At the HISS level, interstitial Si near the interface of SiO2 on Si3N4 (6.6 Å into the amorphous Si3N4 from interface 2, bonded to 4 N at charge +4, bonded to 1 H + 2 N + 1 Si at charge -2) (remark: one site in one model; its rebonding leaves an atom further out short of a bond; the defect moves or rebonds away from this site; not converged with the cell's size; the same calculation in HSE06 missed its lab check) shows a transition level above valence band of amorphous Si3N4 (+2/0) of 2.48 eV.